crystal & symmetry & system & functional & Na RMS thermal displacement per Cartesian direction at 298 K from PBEsol [Å] \\
\hline
NaInSe2 & I4/mcm & element: Na & PBEsol, harmonic & 0.218 \\
tetragonal NaGaTe2 & #140 & element: Na & PBEsol, harmonic & 0.212 \\